{"formula": "cubic Ag", "sg": "Fm-3m, No. 225", "case": "interstitial S", "xc": "DFT-r2SCAN", "relaxation volume in a 216-site supercell [Å3]": 32.9, "d_min(defect–Ag) [Å]": 2.43, "Bader charge of the S defect atom [e]": -0.67}